First-principles data

According to r²SCAN, Be on N's site in Ta2N (P-31m) (the lowest of the inequivalent sites) (remark: not checked against measurements) has a solution energy (against bulk Be and N2) of 3.88 eV.
At the r²SCAN level, a Zn atom (bonded to 5 O; to 4 O without the defect; 2.56 Å from the defect) at interstitial H (charge +1; as a hydroxyl; nearest metals Zn at 2.4 Å, Zn at 2.5 Å, Zn at 2.6 Å, Zn at 2.7 Å and In at 2.7 Å) in a-In-Zn-O (cation ratio In:Zn = 1:2) (remark: such values missed their lab check; a learned potential made the glass; the sign means little, as η is near 1) shows a quadrupole coupling C_Q of ⁶⁷Zn of -12.0 MHz and a field-gradient asymmetry η of 1.
At the r2SCAN-D4//ωB97X-D3(BJ) level, the gas-phase dissociation Se(NH2)(OtBu) → Se(OtBu) + NH2 (remark: not checked against measurements) shows a bond dissociation energy at 0 K of 2.40 eV.
At the r2SCAN on PBEsol geometries level, randomly distributed substitutional Ge on Ir sites in Ir (Fm-3m, #225) (2.9 per 100 lattice sites) shows a density of states at the Fermi level of 0.84 states/(eV atom).
According to HSE06, the complex formed by an aluminum atom occupying a silicon lattice site and the potassium interstitial (Al(Si)–K(i)) in alpha-quartz SiO2 (in its lowest form at each charge) (remark: depends on the cell's size; not checked against measurements) has a relaxation volume (charge 0) of 44.1 Å³, a slope of the formation energy with tensile biaxial strain in the (001) plane (charge 0) of -187 meV/%, a slope of the formation energy with tensile strain under uniaxial stress along [100] (charge 0, minimum over orientations) of -119 meV/% and a slope of the formation energy with tensile strain under uniaxial stress along [100] (charge 0, maximum over orientations) of -66 meV/%.
According to r2SCAN+rVV10, Ca-substituted wurtzite ZnO (8.33% cation-site substitution) ((0001) film at -1% biaxial strain, one quasi-random Zn44Ca4O48 cell, uniform polarization reversal through the layered hexagonal structure) has a volume per cation site (at the transition state) of 22.68 Å³, a c/a ratio (at the transition state) of 1.542 and a calculated band gap (at the transition state) of 1.65 eV.
According to HSE06 on r2SCAN geometries, an O atom (bonded to 1 Ga and 3 Zn at 1.87 to 2.07 Å) in non-crystalline In–Ga–Zn oxide with [In]:[Ga]:[Zn] = 1:1:4 (defect-free, quenched sample 6) (remark: such values missed their lab check; a learned potential made the glass) has a quadrupole coupling C_Q of ¹⁷O of -2.81 MHz.
At the harmonic transition-state theory on RPBE//rev-vdW-DF2 level, cleavage of WOF4* into WOF3* + F* on a tetragonal WSi2(112) slab terminated by Si and pre-covered by 3.2 N(CH3)2 per nm² (1.24 nm² cell) (remark: any barrier to entering the layer is left out; DFT didn't follow the whole path; may be too fast, as any rise to the separated fragments isn't counted) shows a log10 of the reaction probability per collision from the gas (300 °C, if the layer doesn't block it) of -13.2.
At the HSE06-D3(BJ)//r2SCAN+rVV10 with a CCSD(T) cluster correction level, the etch step (*Si)3SiCl + NH3(g) → (*Si)3Si(NH2) + HCl(g) (NH3 replacing Cl) on chlorine-terminated silicon (111) with one Si-Cl bond per top-layer atom (1.15 nm² cell) (remark: not checked against measurements) shows an adsorption energy before reaction (negative if bound) of -0.12 eV, a reaction energy (from the separated reactants to the separated products) of 0.39 eV, a reaction energy (from the separated reactants to the adsorbed products, before desorption) of 0.17 eV and a desorption energy of the gaseous product of 0.22 eV.
At the TASK level, N replacing O, plus added H, near the interface of an amorphous HfO2 layer on amorphous InGaZn4O7 (6.7 Å into the amorphous InGaZn4O7 from interface 1) (remark: one site in one model; the glass itself may hold the carrier; the passivant doesn't stay bonded at the defect; includes a wider rearrangement of the stack; an unsure charge correction; its depth differs with its charge; the same calculation in HSE06 missed its lab check) shows a transition level above valence band of amorphous InGaZn4O7 (+6/0) of 0.80 eV.
According to r2SCAN ΔSCF on r2SCAN+rVV10 geometries, a C atom (in a molecule with no bond to the surface; bonded to H, 2 C and Ru; C-C 1.43 to 1.52 Å, C-Ru 2.16 Å; one of 4 alike) of intact adsorbed (benzene)(1,3-cyclohexadiene)ruthenium on hydroxylated α-Al2O3(0001), with 15.3 bridging OH per nm² (coverage 0.73 per nm²) (remark: its lab check passed, but had no case like this) has a core-level C 1s binding energy (from the vacuum level of the adsorbate-free surface, calibrated to one measured line) of 288.30 eV.
According to rev-vdW-DF2, CH2OH adsorbed on Ru(0001) precovered with 5.9 CH3 per nm² (1.02 nm² cell) (remark: this method missed its lab check on clean surfaces) has a formation energy (against CH4(g), H2O(g) and H2(g)) of 0.98 eV and a change in adsorption energy from the clean surface (positive if weaker) of 0.20 eV.